DFT results

We ran DFT (r2SCAN) on YHfGe [I4/mmm] and found that its CIELAB lightness L* is 73, its CIE 1976 a* coordinate is -1, its b* value is 5 and its metric chroma C*_ab is 5.
We ran DFT (r2SCAN) on rhombohedral Ba2Pt6AlSi [R-3m, no. 166] and found that its CIELAB lightness L* is 76, its CIE 1976 a* coordinate is 1, its b* value is -2 and its metric chroma C*_ab is 2.
We ran DFT (r2SCAN) on Ni2Pt3Cu [P4/mmm] and found that its CIELAB lightness L* is 85, its CIE 1976 a* coordinate is 2, its b* value is 3 and its metric chroma C*_ab is 4.
When tetragonal Y4MgPd5 [P4/mmm, no. 123] is calculated with DFT (r2SCAN), the CIELAB lightness L* is 76, the CIE 1976 a* coordinate is 3, the b* value is 11 and the metric chroma C*_ab is 12.
When monoclinic Cu2PdTe2Se [C2/m, no. 12] is calculated with DFT (r2SCAN), the CIELAB lightness L* is 81, the CIE 1976 a* coordinate is -5, the b* value is 21 and the metric chroma C*_ab is 22.
When hexagonal Hf6ZnBi2 [P-62m, no. 189] is calculated with DFT (r2SCAN), the CIELAB lightness L* is 77, the CIE 1976 a* coordinate is -2, the b* value is 5 and the metric chroma C*_ab is 6.
When cubic Y6Pt13Ga4 [Im-3m, no. 229] is calculated with DFT (r2SCAN), the CIELAB lightness L* is 73, the CIE 1976 a* coordinate is 3, the b* value is 1 and the metric chroma C*_ab is 3.
When AgZn3Al4 [C2/m] is calculated with DFT (r2SCAN), the CIELAB lightness L* is 94, the CIE 1976 a* coordinate is 0.00, the b* value is -1 and the metric chroma C*_ab is 1.
We ran DFT (r2SCAN) on Sc2ZrAl5 [I4/mmm] and found that its CIELAB lightness L* is 82, its CIE 1976 a* coordinate is 0.00, its b* value is 6 and its metric chroma C*_ab is 6.
When hexagonal zirconium ditelluride (ZrTe2) [P63mc, no. 186] is calculated with r²SCAN+rVV10, the CIELAB lightness L* is 63, the CIE 1976 a* coordinate is 16, the b* value is 12 and the metric chroma C*_ab is 20.
We ran DFT (r2SCAN) on tetragonal Sr2IrZn3Sn4 [P-4m2, no. 115] and found that its CIELAB lightness L* is 80, its CIE 1976 a* coordinate is -4, its b* value is 5 and its metric chroma C*_ab is 7.
We ran DFT (r2SCAN) on tetragonal Rh5AgIn4 [P4/mmm, no. 123] and found that its CIELAB lightness L* is 77, its CIE 1976 a* coordinate is -1, its b* value is 4 and its metric chroma C*_ab is 4.